First-principles data

Calculations on zinc-blende SiGe (space group F-43m) with DFT-r2SCAN yield a lattice constant a of 5.543 Å, a density of 3.927 g/cm³, a mean distance to the nearest neighbour of 2.400 Å and a mean distance from Si to its 4 nearest neighbours of 2.400 Å.
Calculations on S substituting for P in Al2AsP (space group P-4m2) (25% S) with DFT-PBE yield a lattice constant a of 3.973 Å, a lattice constant c of 5.605 Å, a mean distance from the doped site to its 4 nearest neighbours of 2.465 Å and a change in volume per atom of -0.436 %.
Calculations on a phosphorus dopant on a silicon site (P_Si) (site 3 of 7) in triclinic GeSi7 (space group P1) (substitution level 1/28) with DFT-PBEsol yield a lattice constant a of 3.848 Å, a lattice constant b of 6.670 Å, a lattice constant c of 6.705 Å, a mean distance from the doped site to its 4 nearest neighbours of 2.333 Å and a change in volume per atom of -0.859 %.
With DFT-PBE, we obtain for In2Ga5P5As2 (space group Cm) a lattice constant a of 6.984 Å, a lattice constant b of 4.032 Å and a lattice constant c of 23.22 Å.